According to PBE+D3(BJ), trigonal As2 P1 Sb3 Sr3 Zn6 (space group P31m, #157) has a density of states N(E) averaged over approximately EF ± 0.4 eV of 0.058 states/eV per atom.